Computed values

Within HSE06, Ga on As's site near the interface of pseudomorphic Al0.25Ga0.75As on GaAs(001) (4.9 Å deep in Al0.25Ga0.75As from interface 1, site coordinated by 1 Al and 3 Ga) (remark: one site in one model; this method missed its lab check) is found to have a position of the vertical -1 → -2 level above the top of the valence band of GaAs of 1.00 eV, a lattice relaxation energy following the vertical -1 → -2 transition of 0.25 eV, a position of the vertical -2 → -1 level above the top of the valence band of GaAs of 0.53 eV, a lattice relaxation energy following the vertical -2 → -1 transition of 0.22 eV and a mass-weighted displacement ΔQ between charge states -1 and -2 of 2.5 amu^½ Å.
Within HSE06, a Ga dangling bond (two As and one O neighbours) near the interface of Al2O3 on Ga-terminated GaAs(001) (0.7 Å from interface 1 into the GaAs, whose upper (001) face is cation-terminated and abuts Al2O3) (remark: one site in one model; a metastable level; this method failed its lab check on Si and SiC; includes rebonding) is found to have a position of the vertical 0 → -1 level above the top of the valence band of GaAs of 1.77 eV, a lattice relaxation energy following the vertical 0 → -1 transition of 0.65 eV, a position of the vertical -1 → 0 level above the top of the valence band of GaAs of 0.15 eV, a lattice relaxation energy following the vertical -1 → 0 transition of 0.97 eV and a mass-weighted displacement ΔQ between charge states 0 and -1 of 11.2 amu^½ Å.